Computed values

Task: estimate the PBEsol result for a 2D sheet of B$_{2}$PN (uniaxial strain ε$_{xx}$ = +0.8%, x ∥ shortest lattice vector).
Answer: ionization potential 5.01 eV

Task: estimate the revPBE+D3(BJ) result for a sheet of PbZnTe2 (-0.5% biaxial strain in its plane) (remark: doubtful).
Answer: ionization potential 5.24 eV

Task: estimate the PBEsol result for a sheet of WMoS4 (on the lattice of WMoSe4).
Answer: ionization potential 5.62 eV

Task: estimate the PBE result for a 2D sheet of Hf$_{2}$Pt$_{2}$Se$_{3}$S$_{5}$.
Answer: ionization potential 5.62 eV

Task: estimate the PBE+U result for a sheet of CdNi2Br6 (+2% uniaxial strain in its plane, at right angles to a shortest lattice vector).
Answer: ionization potential 6.70 eV

Task: estimate the LDA result for a 2D sheet of HfSSe (under an in-plane biaxial strain of +0.75%) (remark: doubtful).
Answer: ionization potential 5.84 eV

Task: estimate the PBEsol result for a sheet of SnSe2.
Answer: ionization potential 6.09 eV

Q: What does r2SCAN give for a 2D sheet of Sb$_{2}$STe$_{2}$ (under an in-plane biaxial strain of +1.2%)?
A: The ionization potential is 5.51 eV.

Q: What does HSE06@PBE give for a 2D sheet of ZrSnS$_{4}$ (uniaxially strained in-plane by +1.6%, normal to a shortest lattice vector)?
A: The ionization potential is 7.18 eV.

Q: What does PBE+SOC give for a sheet of WMoTe4?
A: The ionization potential is 4.58 eV.

Q: What does r²SCAN+D3(BJ) give for a 2D sheet of In$_{2}$TeSe (remark: doubtful)?
A: The ionization potential is 5.62 eV.

Task: estimate the HSE06@PBE result for a 2D sheet of indium(II) selenide (InSe).
Answer: ionization potential 6.43 eV

Q: What does PBE give for a sheet of NaScI4?
A: The ionization potential is 6.19 eV.

Q: What does PBEsol give for a 2D sheet of CdMnCl$_{4}$ (under an in-plane biaxial strain of +3.6%)?
A: The ionization potential is 6.33 eV.

Q: What does HSE06@PBE give for a sheet of Bi2Sb2STe5 (remark: doubtful)?
A: The ionization potential is 5.63 eV.

Q: What does r2SCAN give for a sheet of Sn4SSe7 (remark: doubtful)?
A: The ionization potential is 6.40 eV.

Task: estimate the PBE result for a 2D sheet of SnSb$_{2}$Te$_{4}$ (under an in-plane biaxial strain of +3%) (remark: doubtful: the k-points may have missed a band edge, or a crossing of bands).
Answer: ionization potential 5.13 eV

Q: What does r2SCAN give for a 2D sheet of chromium(III) oxide chloride (CrOCl) (under an in-plane biaxial strain of +1.6%)?
A: The ionization potential is 6.50 eV.

Q: What does PBEsol give for a 2D sheet of BiSbS$_{3}$ (remark: doubtful)?
A: The ionization potential is 6.03 eV.

Task: estimate the r2SCAN result for a sheet of NiClBr (remark: doubtful).
Answer: ionization potential 6.44 eV

Q: What does rev-vdW-DF2 give for a 2D sheet of Mg$_{2}$Br$_{3}$F (remark: doubtful)?
A: The ionization potential is 6.41 eV.

Q: What does LDA give for a 2D sheet of Ge$_{2}$SSe (uniaxial strain ε$_{xx}$ = +2%, x ∥ shortest lattice vector)?
A: The ionization potential is 4.64 eV.

Task: estimate the PBEsol result for a 2D sheet of MoSeTe (under an in-plane biaxial strain of -0.75%) (remark: doubtful).
Answer: ionization potential 4.81 eV

Task: estimate the WC result for a 2D sheet of diarsenic triselenide (As$_{2}$Se$_{3}$) (uniaxial strain ε$_{xx}$ = +2.4%, x ∥ shortest lattice vector).
Answer: ionization potential 5.25 eV